Computed values

compound  case  functional  spin population summed over all C atoms [electrons]  spin population summed over all Cl atoms [electrons]  spin population summed over all H atoms [electrons]  spin population summed over all Si atoms [electrons]
4H-silicon carbide  hydrogen–chlorine defect pair (H<sub>i</sub>–Cl<sub>C</sub>), 4H phase, net charge -1, total spin 1/2, h site of the C sublattice, approximate point group C1  DD-PBE0 on HSE06 geometries  0.32  0.02  0.00  0.66